| crystal | space group | case | method | remark | result |
|---|---|---|---|---|---|
| Al4Y3LaO12 | Im-3m, cubic | - | MACE-MPA-0 (machine-learned potential) | - | highest zone-centre vibration of the computed cell 767.7 cm⁻¹ |
| B3 aluminum antimonide | - | - | PET-MAD-S 1.6 (machine-learned potential) | - | highest zone-centre vibration of the computed cell 331.8 cm⁻¹ |
| AlSc3N4 | Pm-3m, cubic | - | DFT-PBE | - | highest zone-centre vibration of the computed cell 548.4 cm⁻¹; energy of mixing from ScN and AlN in the Fm-3m structure 113.8 meV/atom |
| Rb7CsO4 | P-43m, cubic | - | MACE-MPA-0 (machine-learned potential) | - | highest zone-centre vibration of the computed cell 263.8 cm⁻¹; energy of mixing from Rb2O and Cs2O in the Fm-3m structure 7.922 meV/atom |
| Pb4TeS3 | Pm-3m, cubic | - | MACE-MPA-0 (machine-learned potential) | - | highest zone-centre vibration of the computed cell 109.2 cm⁻¹ |
| GaAlIn2N4 | Pm, monoclinic | - | SevenNet-0 (machine-learned potential) | - | highest zone-centre vibration of the computed cell 656.4 cm⁻¹; energy of mixing from InGaN2 and InAlN2 in the Pmc21 structure 1.525 meV/atom |
| Ga6Te4SeS | - | nanosheet | PET-MAD-S 1.6 (machine-learned potential) | - | highest zone-centre vibration of the computed cell 329.4 cm⁻¹; energy of mixing from Ga3Te2Se and Ga3Te2S as such sheets 0.357 meV/atom |
| diamond cubic silicon | - | - | DFT (LDA) | - | highest zone-centre vibration of the computed cell 519.6 cm⁻¹ |
| B2SbAs | P-4m2, tetragonal | - | DFT-PBE | - | highest zone-centre vibration of the computed cell 686.1 cm⁻¹; energy of mixing from BAs and BSb in the F-43m structure 62.24 meV/atom |
| zinc blende cadmium sulfide | - | - | PET-OMAD-S (machine-learned potential) | - | highest zone-centre vibration of the computed cell 279.6 cm⁻¹ |
| Ga2InAlP4 | I-42m, tetragonal | - | GFN1-xTB (tight binding) | - | highest zone-centre vibration of the computed cell 414.1 cm⁻¹; energy of mixing from InGaP2 and AlGaP2 in the P-4m2 structure -71.00 meV/atom |
| GeO2 | P6322 | - | MACE-MPA-0 (machine-learned potential) | - | highest zone-centre vibration of the computed cell 993.4 cm⁻¹ |
| ZrTiCl8 | P2 | - | DFT (LDA) | - | highest zone-centre vibration of the computed cell 460.5 cm⁻¹; energy of mixing from TiCl4 and ZrCl4 in the P2/c structure 1.401 meV/atom |
| Nb2Ta3Si3C2 | Imm2, orthorhombic | - | PET-MAD-S 1.6 (machine-learned potential) | - | highest zone-centre vibration of the computed cell 653.8 cm⁻¹ |
| B12AsP | R3m, rhombohedral | - | DFT (LDA) | - | highest zone-centre vibration of the computed cell 1049 cm⁻¹ |
| LaLuN2 | P4/mmm | - | DFT (LDA) | - | highest zone-centre vibration of the computed cell 432.4 cm⁻¹ |
| SnZr3Sr4O12 | P4/m, tetragonal | - | SevenNet-0+D3(BJ) (machine-learned potential) | - | highest zone-centre vibration of the computed cell 791.2 cm⁻¹ |
| Si3Ge | P-4m2, tetragonal | - | DFT-PBEsol | - | highest zone-centre vibration of the computed cell 486.0 cm⁻¹; energy of mixing from Si and Ge in the Fd-3m structure 14.03 meV/atom |
| Ga6NaK3 | I4mm, tetragonal | - | PET-MAD-S 1.6 (machine-learned potential) | - | highest zone-centre vibration of the computed cell 274.8 cm⁻¹ |
| chalcopyrite AgAlSe2 | I-42d | - | DFT-PBEsol | - | highest zone-centre vibration of the computed cell 352.6 cm⁻¹ |
| rock-salt CsH | Fm-3m | - | DFT-PBEsol | - | highest zone-centre vibration of the computed cell 488.8 cm⁻¹ |
| NiCuSe2 | P3m1, trigonal | - | SevenNet-l3i5 (machine-learned potential) | - | highest zone-centre vibration of the computed cell 242.2 cm⁻¹ |
| Ga3AlSb4 | P-43m, cubic | - | PET-OMat-S (machine-learned potential) | - | highest zone-centre vibration of the computed cell 303.6 cm⁻¹; energy of mixing from GaSb and AlSb in the F-43m structure 1.262 meV/atom |
| Rb2TeBrCl5 | I4mm, tetragonal | - | DFT (r2SCAN) | - | highest zone-centre vibration of the computed cell 278.8 cm⁻¹ |
| Pb4HfZr3O12 | I4mm | - | SevenNet-0 (machine-learned potential) | - | highest zone-centre vibration of the computed cell 751.0 cm⁻¹ |
| Ga2InAlAs4 | P-42m, tetragonal | - | PET-OMat-S+D3(BJ) (machine-learned potential) | - | highest zone-centre vibration of the computed cell 348.9 cm⁻¹; energy of mixing from InGa3As4 and Al3InAs4 in the P-43m structure 0.839 meV/atom |
| In2Ga2P2SbAs | Cm | - | DFT-PBEsol | - | highest zone-centre vibration of the computed cell 337.5 cm⁻¹; energy of mixing from InGaPSb and InGaPAs in the Cm structure 32.87 meV/atom |
| Si8Ge3C | Pm | - | PET-MAD-S 1.6 (machine-learned potential) | - | highest zone-centre vibration of the computed cell 668.5 cm⁻¹ |
| InAl5N6 | P31m, trigonal | - | DFT-PBEsol | - | highest zone-centre vibration of the computed cell 751.2 cm⁻¹; energy of mixing from AlN and InN in the P63mc structure 19.11 meV/atom |
| In4Sb3As | P-43m, cubic | - | PET-OMat-S (machine-learned potential) | - | highest zone-centre vibration of the computed cell 179.3 cm⁻¹; energy of mixing from InAs and InSb in the F-43m structure 10.79 meV/atom |
| rock salt silver chloride | - | - | DFT-PBEsol | - | highest zone-centre vibration of the computed cell 190.8 cm⁻¹ |
| Al4CuAg | Cmme, orthorhombic | - | EAM (force field) | doubtful: it relaxed to a cell whose proportions differ from the given one's by over 8% | highest zone-centre vibration of the computed cell 308.5 cm⁻¹ |